Calculated properties

| Formula | Symmetry | Case | Functional | Result |
|---|---|---|---|---|
| rhombohedral Bi2Se3 | #166 | arsenic interstitial | DD-RSH-CAM | distance from the As atom to its nearest neighbour, Se (charge +3) 2.68 Å; distance from the As atom to its nearest neighbour, Se (charge -1) 2.34 Å |
| ordered Mg0.125Zn0.875Se | #216 | arsenic substituting for zinc, chemically ordered alloy, 4b site, 4 Se neighbors, mean bond length 2.47 Å | hybrid DFT (HSE06) | distance from the As atom to its nearest neighbour, Se (charge +2) 2.48 Å; displacement of the As atom from the lattice site (charge +2) 0.01 Å; distance from the As atom to its nearest neighbour, Se (charge +1) 2.54 Å; displacement of the As atom from the lattice site (charge +1) 0.06 Å; distance from the As atom to its nearest neighbour, Se (charge 0) 2.58 Å; displacement of the As atom from the lattice site (charge 0) 0.70 Å |